With r2SCAN+rVV10//rev-vdW-DF2, we obtain for the surface reaction CH3CH2I* → C2H5* + I* over Ru(0001) at a Me-amd coverage of 3.1 per nm² (1.59 nm² cell, Me-amd: N,N'-dimethylacetamidinate) (remark: not checked against measurements) a ΔE_rxn (species adsorbed separately) of -1.39 eV. With r2SCAN+rVV10//rev-vdW-DF2, we obtain for HCHO* → HCO* + H* on Mo(110) already carrying 1.8 × 10¹⁴ CH2CHCHCH2/cm² (A = 1.12 nm²) (remark: not checked against measurements; the layer has a lower arrangement that the search missed) a ΔE_rxn (species adsorbed separately) of -0.68 eV.